[rSCAN] Ge₂GaSbTe₅ (space group Cm) (remark: doubtful: it includes the strain energy of another functional's geometry): energy of formation = -0.07 eV per atom
[DFT (PBE)] RuPdNiSi6 (space group I4mm): energy of formation = -0.31 eV per atom
[DFT (PBE)] GeSi2O6 (space group C222): energy of formation = -2.37 eV per atom
[PBE+U] FeCu₃Rb₄F₁₂ (space group Amm2): energy of formation = -2.48 eV per atom